Experimentally, FeF3 (R-3c) has an ordered moment of 4.45 μB (rhombohedral, for Fe, neutron diffraction). DFT-LDA gives rhombohedral FeF$_3$ in R$\bar{3}$c, #167 (remark: doubtful: it relaxed to a cell whose proportions differ from the given one's by over 8%) a largest spin moment on one atom of 4.111 μB.
r2SCAN meta-GGA gives V$_2$Sb$_3$O$_8$ in C2/c, #15 a largest spin moment on one atom of 1.500 μB.